Computed values

Formula & Space group & System & Method & Remark & Minimum optical phonon frequency ω$_{min}$ at the Γ point (imaginary modes negative) [1/cm] \\
\hline
CuO & P4$_{2}$/mmc & +0.5% (001) biaxial strain & PET-OMat-S (machine-learned potential) & - & 166.5 \\
cubic SrTiO$_{3}$ & Pm$\bar{3}$m & 8 GPa & r²SCAN & - & 134.5 \\
SrMgOS & R3m & - & MACE-MPA-0 (machine-learned potential) & - & 96.42 \\
zincblende AlP & - & [110]–[001] shear strain: +1.12% & PBE & - & 432.0 \\
WMo & Cmme & (001) plane strained biaxially by +1.6%, remaining dimensions unchanged & SevenNet-0 (machine-learned potential) & - & 59.48 \\
rhombohedral Al4C3 & R-3m & +1.2% biaxial strain in the (11-20) plane & SevenNet-l3i5 (machine-learned potential) & - & 168.3 \\
Ca$_{2}$TiSnO$_{6}$ & Pmm2 & - & rigid-ion Morse (force field) & doubtful & 72.49 \\
InGa$_{2}$N$_{3}$ & I$\bar{4}$m2 & uniaxially strained by +2% along [001] & GFN1-xTB (tight binding) & - & 89.45 \\
CaF2-type CoSi$_{2}$ & - & uniaxially strained by -0.5% along [111] & GFN1-xTB (tight binding) & - & 308.5 \\
thorium brannerite (ThTi$_{2}$O$_{6}$) & - & uniaxially strained by +3% along [001] & PBEsol & - & 112.3 \\
NbZr$_{2}$SiO$_{8}$ & P$\bar{4}$m2 & - & MACE-MPA-0 (machine-learned potential) & - & -178.8 \\
Ba2NbTiO6 & P4/mmm & +2.25% shear strain between [100] and [001] & PBEsol & - & 95.79 \\
In$_{5}$GaN$_{4}$As$_{2}$ & P31m & - & PBEsol & - & 55.40 \\
C & R$\bar{3}$ & - & PET-MAD-S 1.6 (machine-learned potential) & - & 760.0 \\
half-Heusler NbFeBi & - & - & PET-OMat-S (machine-learned potential) & - & 175.1 \\
SnSiGe2 & P3m1 & +3% biaxial strain in the (0001) plane & rVV10 & - & 47.45 \\
GaInAlN3 & P4mm & - & PET-OMat-S (machine-learned potential) & - & 66.65 \\
epsilon-FeSi & - & - & optB88-vdW & - & 217.7 \\
Zn2STe & P3m1 & at 1 GPa & PBE & - & 46.60 \\
BAs & P6$_{3}$/mmc & -1% (0001) biaxial strain & LDA & - & 22.68 \\
InScAlN3 & P3m1 & - & PET-MAD-S 1.6 (machine-learned potential) & - & 62.74 \\
SnSi3 & P3m1 & on the lattice of GeSi3 & PBE & - & 37.59 \\
Sn$_{3}$S$_{2}$Se & I4/mmm & - & PET-OMat-S (machine-learned potential) & - & -61.59 \\
LuScAlN$_{3}$ & I4mm & - & PET-OMat-S (machine-learned potential) & - & -186.2 \\